{"formula": "Cu2NiPd", "sg": "P4/mmm, no. 123", "xc": "r2SCAN", "mean Bader charge (Ni) [e]": 0.05, "mean Bader charge (Pd) [e]": -0.29, "mean Bader charge (Cu) [e]": 0.12}
{"formula": "CuLa8Sn2", "sg": "C2/m, no. 12", "xc": "r2SCAN", "mean Bader charge (La) [e]": 0.69, "mean Bader charge (Cu) [e]": -1.77, "mean Bader charge (Sn) [e]": -1.88}
{"formula": "Er2Mn2O7 pyrochlore", "xc": "r²SCAN+U", "mean Bader charge (Er) [e]": 2.22, "mean Bader charge (Mn) [e]": 2.04, "mean Bader charge (O) [e]": -1.22}
{"formula": "As2NiZr2", "sg": "P63/mmc, no. 194", "xc": "r2SCAN", "mean Bader charge (Zr) [e]": 1.64, "mean Bader charge (Ni) [e]": -0.50, "mean Bader charge (As) [e]": -1.39}